Computed values

At the r²SCAN level, nickel indium antimonide (Ni6InSb) (Pmm2) shows a N(EF) including spin-orbit coupling of 0.60 per eV per atom. At the r²SCAN level, TaMn4Al intermetallic (F-43m) shows a N(EF) including spin-orbit coupling of 0.75 per eV per atom and a cohesive energy including spin-orbit coupling of 4.09 eV/atom. At the r²SCAN level, calcium platinum aluminum silicide (CaPtAl2Si) (I4mm) shows a N(EF) including spin-orbit coupling of 0.26 per eV per atom and a cohesive energy including spin-orbit coupling of 4.68 eV/atom. According to r²SCAN, nickel telluride (Ni5Te) (P-62m) has a N(EF) including spin-orbit coupling of 0.94 per eV per atom. At the r²SCAN level, Ca2Pd4GaSn3 intermetallic (P-4m2) shows a N(EF) including spin-orbit coupling of 0.51 per eV per atom. According to r2SCAN+rVV10, CaCuBi intermetallic (F-43m) has a N(EF) including spin-orbit coupling of 0.07 per eV per atom. According to r²SCAN, Sc4Ag3Au2 intermetallic (P-3m1) has a N(EF) including spin-orbit coupling of 0.76 per eV per atom. According to r2SCAN+rVV10, niobium ruthenium telluride (NbRuTe4) (Pmn21) has a N(EF) including spin-orbit coupling of 0.43 per eV per atom. According to r²SCAN, sodium copper manganese telluride (Na2Cu2MnTe4) (C2/m) has a N(EF) including spin-orbit coupling of 0.43 per eV per atom. According to r2SCAN+rVV10, Sr6Bi2PS (P21/c) has a N(EF) including spin-orbit coupling of 0.31 per eV per atom. At the r²SCAN level, strontium calcium tin nitride (Sr4Ca3Sn3N2) (Cmmm) shows a N(EF) including spin-orbit coupling of 0.11 per eV per atom. At the r²SCAN level, Ba2CaAu4Ga3 (P-4m2) shows a N(EF) including spin-orbit coupling of 0.55 per eV per atom. According to r²SCAN, ordered BaAg2Sn1.5Ge0.5 (P-4m2) has a N(EF) including spin-orbit coupling of 0.45 per eV per atom. At the r²SCAN level, PtAuSb (C2/m) shows a N(EF) including spin-orbit coupling of 0.39 per eV per atom. At the r²SCAN level, neodymium iridium germanide (Nd3Ir4Ge13) (Pm-3n) shows a N(EF) including spin-orbit coupling of 0.36 per eV per atom. At the r²SCAN level, HfMnNi6 (P63/mmc) shows a N(EF) including spin-orbit coupling of 0.68 per eV per atom and a cohesive energy including spin-orbit coupling of 4.88 eV/atom.